| compound | space group | method | remark | result |
|---|---|---|---|---|
| tetragonal V2CrGe | P4_2/mmc | r2SCAN | - | main component Vzz of the EFG tensor at V -1.56 ×10²¹ V/m²; (Vxx − Vyy)/Vzz at the V site 0.98; V quadrupolar coupling constant CQ (absolute value) 1.96 MHz; highest pure quadrupole resonance frequency of vanadium 0.377 MHz; main component Vzz of the EFG tensor at Cr 1.12 ×10²¹ V/m²; (Vxx − Vyy)/Vzz at the Cr site 0.00 |
| rhombohedral CaLa2Y | R-3m | r2SCAN | - | Drude plasma frequency 1.92 eV; root-mean-square Fermi velocity 2.30 ×10⁵ m/s; resistivity–mean free path product (ρλ) 33.0 ×10⁻¹⁶ Ω m²; smallest principal plasma frequency 1.88 eV; ωp,max 2.01 eV; ρλ along the most favorable axis 32.1 ×10⁻¹⁶ Ω m² |
| monoclinic C12H2AgCl2N4 | P2/c | r2SCAN+rVV10 | - | Drude plasma frequency 0.83 eV; root-mean-square Fermi velocity 1.91 ×10⁵ m/s; resistivity–mean free path product (ρλ) 138 ×10⁻¹⁶ Ω m²; smallest principal plasma frequency 0.29 eV; ωp,max 1.35 eV; ρλ along the most favorable axis 51.7 ×10⁻¹⁶ Ω m² |
| tetragonal Y2ScAl | P4mm | r2SCAN | - | largest magnetic moment from the spin density integrated over an atomic sphere 0.20 μ_B |
| rhombohedral Cs3Tl3SrBr8 | R-3m | r2SCAN+rVV10 | - | main component Vzz of the EFG tensor at Cs -6.37 ×10²¹ V/m²; (Vxx − Vyy)/Vzz at the Cs site 0.09; Cs quadrupolar coupling constant CQ (absolute value) 0.529 MHz; highest pure quadrupole resonance frequency of cesium 0.113 MHz; main component Vzz of the EFG tensor at Tl 3.86 ×10²¹ V/m²; (Vxx − Vyy)/Vzz at the Tl site 0.36 |
| tetragonal KPbPuCl6 | P4_2nm | r2SCAN+rVV10 | - | saturation magnetic polarisation Js 0.20 T |
| SiH2Br2 | Fdd2 | r2SCAN+rVV10 | - | calculated minimum direct energy gap 5.11 eV |
| triclinic Ag7IrF12 | P-1 | r2SCAN | metallic, and in good metals electrons carry most of the heat | B/G ratio 5.29; longitudinal sound velocity vL 2.85 km s⁻¹; transverse speed of sound 1.11 km s⁻¹; mean acoustic wave velocity 1.26 km s⁻¹; T_Debye 155 K; κ_min 0.49 W/mK |
| orthorhombic Ba2Cu2CoAmO7 | Pmm2 | r2SCAN+U | - | Cu quadrupolar coupling constant CQ (absolute value) 61.5 MHz; highest pure quadrupole resonance frequency of copper 31.2 MHz; main component Vzz of the EFG tensor at Co 11.2 ×10²¹ V/m²; (Vxx − Vyy)/Vzz at the Co site 0.96; Co quadrupolar coupling constant CQ (absolute value) 114 MHz; highest pure quadrupole resonance frequency of cobalt 21.9 MHz |
| monoclinic Na2Be2F7 | C2/m | r2SCAN | - | formation energy from the elements -2.97 eV per atom |
| monoclinic Ca2(O2)F2 | C2/m | HSE06 | - | calculated band-gap energy 4.92 eV |
| tetragonal La2NiPt4As3 | P-4m2 | r2SCAN | - | modulus of the Ni atomic spin moment with SO coupling 0.58 μ_B |